Simulation summary

According to r²SCAN, an H atom (neighbours Ga at 1.61 Å (which has 3 O), Zn at 1.94 Å (4 O); nearest O at 2.64 and 2.75 Å) at an O vacancy holding one H (charge +1; as H on metal; the missing O was bonded to 1 In, 1 Ga and 2 Zn; nearest metals Ga at 1.9 Å, Zn at 2.3 Å, Zn at 2.4 Å, In at 2.5 Å and Zn at 3.2 Å) in InGaZnO$_{4}$ (amorphous) (remark: such values missed their lab check, which had only other elements; a learned potential made the glass) has a ²H quadrupole coupling constant C_Q of 0.069 MHz and a quadrupole asymmetry parameter η of 0.17. According to r²SCAN, a germanium–silicon defect pair (Ge$_{Al}$–Si$_{Al}$) in AlN (charge 0, Cs symmetry, atom: the defect's Si, with 4 N as neighbours) has an Einstein frequency along the stiffest axis (all other atoms fixed) of 611 cm⁻¹, a middle principal Einstein frequency of the atom with the rest of the lattice held fixed of 535 cm⁻¹ and a single-atom vibrational frequency in the softest direction with all other atoms frozen of 529 cm⁻¹. According to B2GP-PLYP-D3(BJ)//ωB97X-D3(BJ), gaseous Pd(allyl) (name: (allyl)palladium) (remark: not checked against measurements; lacks the spin-orbit correction) has an E(neutral) − E(anion) with both at the neutral equilibrium geometry of 0.33 eV. According to r²SCAN, 1/2[1$\bar{1}$0](111) slip in cubic InP (space group #216) (in the shuffle set, under 3% compressive strain along the plane's normal, counting the work against that constant stress) (remark: not checked against measurements) has an unstable stacking energy, atoms relaxed laterally as well as along the fault normal of 843 mJ/m² and a fraction of the full slip at which the generalized stacking fault energy peaks, also relaxed laterally of 0.5. At the ωB97M-V//ωB97X-D3(BJ) level, the gas-phase dissociation AsH2Me → AsHMe + H (remark: not checked against measurements) shows a bond dissociation energy at 0 K of 3.06 eV. At the a collision-limit estimate on ωB97M-V//PBE0-D3(BJ) level, the gas-phase reaction MoCl4(NH2) → MoCl3(NH2) + Cl (remark: not checked against measurements) shows an upper-limit estimate of log10(k$_{∞}$ / s⁻¹) at T = 200 °C of -7.4, an upper-limit estimate of log10(k$_{∞}$ / s⁻¹) at T = 300 °C of -3.0 and an upper-limit estimate of log10(k$_{∞}$ / s⁻¹) at T = 400 °C of 0.1. According to harmonic transition-state theory on RPBE//rev-vdW-DF2, the reaction CH* → C* + H* on Ir(111) precovered with 7.8 CH per nm² (1.03 nm² cell) has a log10 of the rate constant of the forward reaction in s⁻¹ at 200 °C of 0.0, a log10 of the rate constant of the forward reaction in s⁻¹ at 300 °C of 2.4, a log10 of the rate constant of the forward reaction in s⁻¹ at 400 °C of 4.0 and a lg(k$_{rev}$/s⁻¹) at 300 °C, site-normalised, unit coverages of 9.9. According to r2SCAN+rVV10//rev-vdW-DF2, solid Ga(CH2tBu)(acac)(Me) (CH2tBu has SMILES CC(C)(C)[CH2-]) (molecular crystal, space group P21/c, 4 formula units per primitive cell, hypothetical packing copied from the In analogue) (remark: the same calculation in rev-vdW-DF2 missed its lab check on differences between like compounds) has an electronic sublimation energy (no vibrational corrections) of 93.7 kJ/mol and an estimated sublimation enthalpy ΔH$_{sub}$ at 298 K (static ΔE$_{sub}$ − 2RT) of 88.7 kJ/mol. According to r2SCAN+rVV10, NH$_{2}$/C54-TiSi$_{2}$(001), clean surface (coverage 0.64 per nm², intact) (remark: the thin slab distorts; the surface is metastable, as it has a lower form) has an E$_{def}$,surf of 0.15 eV, an E$_{def}$(adsorbate) of 0.03 eV, an adsorbate-surface interaction energy relative to the deformed fragments of -3.84 eV, a non-local dispersion part of the adsorption energy of -0.13 eV, a zero-point vibrational energy difference upon adsorption of 0.21 eV and a harmonic wavenumber of the highest-frequency adsorbate mode of 3518 cm⁻¹. According to r2SCAN+rVV10, the reaction GaCH3(g) + NH2* → NH(GaH(CH3))* (insertion in a surface bond) at a surface Ga atom on otherwise hydrogen-covered GaN(0001) surface (H on three top atoms in four, a neighbouring Ga bears H, 1.05 nm² cell) (remark: not checked against measurements; a higher saddle may lie on the way; the surface rearranged as it relaxed) has an activation barrier from the adsorbed state of 2.47 eV, a saddle-point energy relative to the separated reactants of -0.63 eV and a backward reaction barrier of 1.62 eV. According to RPBE on r2SCAN+rVV10 geometries, one Re atom on free-standing graphene with a divacancy whose 4 rim atoms are replaced by O (remark: the same calculation in r2SCAN+rVV10 missed its lab check; a lower state that displaces an atom of the sheet isn't counted) has a relative energy of the deepest site (zero: adatom on pristine sheet) of -2.21 eV. According to r2SCAN ΔSCF, an O atom (bonded to 3 Al at 1.74 to 1.92 Å; 3.1 Å from the defect's centre; 3.5 Å into the amorphous Al2O3 from the electrode's outer plane) at interstitial N (1.3 Å outside the electrode's outer plane) in a stack of metal-insulator-metal stack (amorphous Al$_{2}$O$_{3}$, Mo(110) electrodes, O excess of 6.2 atoms/nm²) (remark: atoms' shifts narrowly missed their lab check; one small model of the interface; the stack has a lower, rebuilt form; includes a wider rearrangement of the stack) has an O 1s chemical shift relative to the same atom in the absence of the defect of -0.59 eV.